First-principles data

Q: What does DD-r2SCAN give for the As_In defect in cubic InP [F-43m] (μ_tot(q = +1) = 1 μB, μ_tot(q = 0) = 0 μB) (remark: such values missed their lab check)?
A: The spectral width of the emission at T = 0 K (e⁻ capture, initial q = +1) is 0.16 eV and the free-to-bound emission linewidth at 0 K (hole capture in charge state 0) is 0.16 eV.

Q: What does DFT-r2SCAN give for Hf at the Σ11 (332)[1-10] symmetric tilt grain boundary in bcc Mo (substituting on the most open Mo site, one solute atom per 0.93 nm²) (remark: this method missed its lab check)?
A: The dopant or impurity segregation energy, bulk Mo substitutional site as zero (negative if trapped) is -0.61 eV.

Task: estimate the transition-state theory on r2SCAN+rVV10 result for the reaction O-Zr(C5H5)(NMe2)2* + O3 → O-Zr(C5H5)(NMe2)(NMeCH2-OOOH)* (oxidant's insertion; following O-H* + ZrCp(NMe2)3 → O-Zr(C5H5)(NMe2)2* + HNMe2; the grafted Zr is bonded to two O of the surface) on hydroxylated (-111) surface of monoclinic ZrO₂, bearing 4.5 bridging OH groups per square nanometre (lateral cell area of 1.33 nm²) (remark: not checked against measurements; a barrierless path may exist; a lower path may exist; a spin crossing wasn't calculated; an electron probably moves on adsorption; one determinant describes ozone poorly; other bonds change too; the surface has already gained unpaired spins).
Answer: log10 of the surface reaction rate constant in s⁻¹, starting from the adsorbed state, at 100 °C 0.1, log10 of the surface reaction rate constant in s⁻¹, starting from the adsorbed state, at 200 °C 2.8, log10 of the surface reaction rate constant in s⁻¹, starting from the adsorbed state, at 300 °C 4.6 and log10 of the surface reaction rate constant in s⁻¹, starting from the adsorbed state, at 400 °C 5.8

Task: estimate the HISS + one-dimensional multiphonon theory with HSE06 coupling result for the Hᵢ-Si_Ga associate in wurtzite GaN [P6₃mc] (μ_tot(q = +1) = 1 μB, μ_tot(q = 0) = 0 μB) (remark: one charge is never the lowest (negative U); the pair isn't bound at some charges; such values missed their lab check badly, and real capture can be far faster).
Answer: direct multiphonon-emission cross section for conduction-band electron capture at 300 K, q = +1 6.3e-15 cm² and direct MPE hole capture cross section at 300 K (initial charge 0) 2e-15 cm²

Task: estimate the HISS result for the O interstitial near the amorphous HfO₂/monolayer WSe₂ interface (0.2 Å into the monolayer WSe2 from interface 1, bonded to 1 Hf + 1 Se at charge 0, bonded to 3 Hf at charge -2) (remark: one site in one model; the defect moves or rebonds away from this site; its depth differs with its charge; the same calculation in HSE06 missed its lab check).
Answer: effective electron correlation energy, U_eff, of the defect in charge state -1 -2.52 eV

Task: estimate the DD-RSH-CAM result for the Mn_Hf defect in HfO₂ [P4₂/nmc] (remark: this charge state isn't settled).
Answer: shortest Mn–O bond length, q = -2 2.13 Å, displacement of Mn from the lattice site in charge state -2 0.03 Å, shortest Mn–O bond length, q = -4 2.10 Å and displacement of Mn from the lattice site in charge state -4 0.05 Å

Task: estimate the HISS + one-dimensional multiphonon theory with HSE06 coupling result for the Hᵢ-Zn_In associate in cubic In₂O₃ (at the In site with 6 O neighbors (average distance 2.19 Å), spin moment 1 μB in the +1 charge state and 0 μB in the 0 charge state, with the 0 charge state in a metastable structure) (remark: the carrier changes its orbital on the way; other routes probably dominate; such values missed their lab check badly, and real capture can be far faster).
Answer: direct multiphonon-emission cross section for conduction-band electron capture at 300 K, q = +1 1.1e-18 cm²

Q: What does r2SCAN ΔSCF on r2SCAN+rVV10 geometries give for an O atom (in C7H9O3Ru; bonded to O and C; one of 2 alike) of the adsorbed product of the step O-Ru(EtCp)* + O3 → O-Ru(EtCpO3)* (earlier: Ru(EtCp)(dmpd) binds at O-H and loses dmpd as Hdmpd; dmpd = 2,4-dimethylpentadienyl) on (101) surface of α-cristobalite SiO₂ with a single-silanol density of 4.9 nm⁻² (adsorption density 0.61 nm⁻²) (remark: its lab check passed, but had no case like this; the product may have lower forms)?
A: The ΔBE_initial(O 1s) vs. substrate peak is 1.69 eV.

Task: estimate the DFT-HSE06 result for indium-doped wurtzite Zn₀.₆₇Mg₀.₃₃O (4.17% of the cation sites) with 2.08% compensating cation vacancies (zero stress, one Zn₂₉Mg₁₆In₂O₄₈ special quasirandom structure (SQS)) (remark: not checked against measurements; functionals disagree widely).
Answer: thickness-extensional coupling factor squared, k_t² 34.2 %

Q: What does PBE0-D3(BJ)//ωB97X-D3(BJ) give for the gas-phase dissociative electron attachment e⁻ + MgCp(tBu) → MgCp + tBu⁻ (remark: not checked against measurements)?
A: The thermochemical threshold at 0 K is 2.13 eV.

Q: What does HISS + one-dimensional multiphonon theory with HSE06 coupling give for the Pd_C defect in cubic diamond (C) (μ_tot(q = -1) = 3 μB, μ_tot(q = -2) = 2 μB) (remark: from an extrapolated curve; such values missed their lab check badly, and real capture can be far faster)?
A: The direct multiphonon-emission cross section for conduction-band electron capture at 300 K, q = -1 is 4.8e-20 cm².

Q: What does DFT-PBEsol give for the band of the O-H stretch of weakly hydrogen-bonded OH bonded to two La (one mode per cell) at the reacting site before the step O-H* + MoO2Cl2 → O-MoO2Cl* + HCl on hydroxylated (0001) surface of hexagonal La₂O₃ with 10.0 OH groups per square nanometer (A_cell = 1.2 nm²) (remark: such values missed their lab check in r2SCAN+rVV10; one of several forms of this termination)?
A: The band position (harmonic approximation) is 3680 cm-1.

Q: What does rev-vdW-DF2//r2SCAN+rVV10 give for the etch step *TiF3 + HF(g) → *TiF3-F + H (on 1 O), where F is shared with Ti, Sr and Sr (HF splitting its H-F bond; once the site has reacted with 3 HF) on tetragonal SrTiO₃(001) (clean, TiO₂-terminated) (A = 1.21 nm² per surface cell) (remark: not checked against measurements)?
A: The ETS − E_intermediate is 0.55 eV and the ETS relative to the separated reactants is -0.43 eV.

Task: estimate the ωB97M-V/SMD//B3LYP-D4 result for the second intermediate in the aqueous cleavage of the Si-H bond of SiH(NH2)2-H (a cluster model of hydrogen-rich nitride or polysilazane) by OH⁻ (3 further explicit waters, etchant at 1 mol/L, associative path; at this point: with the bond broken and a new group on the center).
Answer: IAO net charge q(Si) of the central atom 1.58 e, IAO charge q(H) of the leaving atom -0.51 e and bond order (Wiberg) of the new Si–O linkage 0.80

Q: What does r2SCAN+rVV10 give for a top Zr atom (originally bonded to 6 F) carrying 3 Me2amd (the surface has 3 F fewer; Me2amd = N,N'-dimethylacetamidinate) on beta-ZrF₄ (-111) (A = 1.80 nm² per surface cell)?
A: The Zr Bader charge is 2.66 e, the overall QTAIM (Bader) charge of the ligands is -1.49 e, the outward displacement of the Zr atom is 1.42 Å, the minimum Zr-surface bond length is 2.15 Å and the residual coordination number of the Zr atom to the surface is 3.

Task: estimate the r2SCAN+rVV10 result for Re_3 cluster on the clean NiSi(010) surface, Pnma setting with b as the shortest lattice parameter (energetically lowest form found, including reactive binding to the surface) (remark: may include a change of the surface itself; it reacts with the surface, and a lower structure may well be missing; the thin slab distorts; the surface is metastable, as it has a lower form).
Answer: shortest Re-Re distance in the cluster 2.47 Å, shortest adsorbate–Si(surface) distance 2.31 Å, Bader charge transfer from the cluster to the support (positive when the cluster loses electrons) -1.15 e, net spin magnetisation of the cluster by Hirshfeld partitioning 0.0 Bohr magnetons and energy to detach the cluster from the support with its shape held frozen (positive if bound) 18.15 eV

Task: estimate the DFT-r2SCAN result for oxygen interstitial close to the amorphous HfO₂/amorphous In₃GaZn₂O₈ interface (amorphous In₃GaZn₂O₈ layer, 5.4 Å away from interface 2, bonded to 2 oxygen when the charge is +2, and to 2 indium and 1 zinc when it is -2) (remark: one site in one model; shallow levels aren't counted; includes a wider rearrangement of the stack; the defect moves or rebonds away from this site; its depth differs with its charge).
Answer: stable charge state at the a-In₃GaZn₂O₈ VBM 0.00 e and q(EF = E_CBM), a-In₃GaZn₂O₈ -2 e

Q: What does DD-PBE0 on HSE06 geometries give for the V_N-C_B associate in hexagonal BN (at the measured lattice, charge +1, spin 1/2, about C2v symmetry, nucleus: B with 2 N at 1.42 to 1.47 Å, 2.66 Å from the atom with the most spin, mean of 2 alike)?
A: The isotropic hyperfine parameter a for ¹¹B is 110 MHz, the b(¹¹B) (A∥ = a + 2b) is 8.33 MHz, the ¹¹B quadrupolar coupling constant CQ is 3.51 MHz and the Voronoi spin population of the atom is 0.131 electrons.

Q: What does r2SCAN ΔSCF on r2SCAN+rVV10 geometries give for a surface Al atom (bonded to 5 O; 1.6 Å below the adsorbate-free surface's top heavy atom) beside reacted BCl3 (split into BCl2 (on O) and Cl (on Al)) on hydroxylated α-Al2O3(0001), with 5.1 terminal OH and 5.1 bridging OH per nm² (coverage 0.73 per nm²) (remark: its lab check passed, but had no case like this; other products may be lower)?
A: The Al 2p3/2 chemical shift referenced to the substrate's own Al 2p3/2 line is 0.55 eV, the ΔBE_initial(Al 2p3/2) vs. substrate peak is 0.22 eV and the final-state relaxation term in BE(Al 2p3/2) − BE(substrate Al 2p3/2) is 0.33 eV.

Q: What does RPBE//rev-vdW-DF2 give for the reaction Zr(CH3O)(MeCp)2(CH3)(g) + 11/4 [Al(CH3)2Cl]2(g) → ZrAl3(s) + 2/3 Al(CH3)3(g) + 11/6 AlCl3(g) + 11/3 cyclo[C(CH2)CHCHCHCH](g) + CO(g) + 25/2 H2(g) (remark: this method missed its lab check, putting depositions too far uphill)?
A: The electronic energy of reaction is 15.47 eV, the ΔrG at 200 °C, pi = 1 bar for every gas is 3.91 eV, the ΔrG at 300 °C, pi = 1 bar for every gas is 2.02 eV and the ΔrG at 400 °C, pi = 1 bar for every gas is 0.12 eV.

Q: What does DFT-r2SCAN give for an O atom (bonded to 1 In, 1 Ga and 2 Zn; 3.22 Å from the defect) at interstitial H (charge +1; as a hydroxyl; nearest metals Zn at 2.4 Å, Zn at 2.5 Å, In at 2.5 Å, Ga at 2.7 Å and In at 2.7 Å) in In-Ga-Zn oxide (amorphous, 2:1:3 metal atomic ratio) (remark: such values missed their lab check; a learned potential made the glass; includes a lasting rearrangement of the glass)?
A: The C_Q (e²qQ/h) of ¹⁷O is -2.69 MHz and the EFG asymmetry parameter η is 0.32.

Q: What does RPBE//r2SCAN+rVV10 give for the ligand transfer F* + SiBr(CH3)3 → Br* + SiF(CH3)3, which hands Br to a top Li atom (originally bonded to 5 F) on LiF(100) (1.18 nm² cell) (remark: not checked against measurements; the product has a lower form)?
A: The ΔE_rxn (separated reactants → separated products) is 1.06 eV and the product desorption energy is 0.04 eV.

Q: What does PBE0-D3(BJ) on r2SCAN+rVV10 geometries give for one Kr atom in Al₃O₃N with an amorphous structure (at the bottleneck of one simulation cell, centered 2 Å from the nearest atom of the unperturbed glass, shortest guest–host contact Kr···Al 2.44 Å) (remark: not checked against measurements; a learned potential made the glass; bonds of the glass change; what the saddle joins is unconfirmed; the top is approximate, as no saddle converged)?
A: The gas permeation barrier, taken as the maximum insertion energy along the easiest path through the glass with respect to the free gas is 5.69 eV and the migration barrier from the lowest-energy site to the highest saddle point on the most favorable path through the glass is 3.67 eV.

Q: What does DFT-HSE06 give for the Crᵢ-Ga_Si associate in c-Si (μ_tot(q = +1) = 4 μB, μ_tot(q = 0) = 5 μB) (remark: such energies were too low in their lab check)?
A: The vertical photoluminescence energy for electron capture at charge +1 is 0.80 eV, the Franck-Condon photoionization energy for electron release from charge 0 is 0.94 eV, the Eem^vert (h⁺ capture, initial q = 0) is 0.20 eV and the vertical hole photoionization energy of the defect in charge state +1 is 0.34 eV.